DFT results

film of V2AlC(0001) on SrO(100)
functional: r2SCAN+rVV10
remark: this method failed a lab check: work of separation
work of separation W_sep: 0.844 J m-2

P42/mnm SnO2(100) on P-31m CaSb2O6(11-20)
functional: r2SCAN+rVV10
work of separation W_sep: 1.63 J m-2
closest atomic contact across the interface: 1.92 Å
potential step due to the interface dipole: -0.0701 eV

film of TiN(100) on Pt2B(0001)
functional: r2SCAN+rVV10
work of separation W_sep: 2.16 J m-2
closest atomic contact across the interface: 2.73 Å
Φ(film) − Φ(substrate): -2.56 eV

Pb(111)/K2NiF4-type Sr2TiO4(001)
functional: r2SCAN+rVV10
remark: this method failed a lab check: a work of adhesion's change between two substrates
work of separation W_sep: 0.550 J m-2
work of adhesion W_ad (at most 2γ_metal): 0.552 J m-2
equilibrium wetting angle θ_eq: 79.3 °

W(110) on Al-ended V2AlC(0001) (211 MAX structure)
functional: r2SCAN+rVV10
work of separation W_sep: 4.33 J m-2
work of adhesion W_ad (at most 2γ_metal): 4.33 J m-2
equilibrium wetting angle θ_eq: 83.9 °
interfacial separation: 2.21 Å

Sb2Te3 bilayer
functional: r2SCAN+rVV10
remark: this method failed a lab check: work of separation
ideal work of separation: 0.323 J m-2

film of Rb2S(111) on CdTe(110)
functional: r2SCAN+rVV10
work of separation W_sep: 0.160 J m-2
closest atomic contact across the interface: 3.67 Å
potential step due to the interface dipole: -1.13 eV

film of CaMoO4(001) on Zr3GeO8(001)
functional: r2SCAN+rVV10
work of separation W_sep: 2.16 J m-2
closest atomic contact across the interface: 2.21 Å
potential step due to the interface dipole: -0.435 eV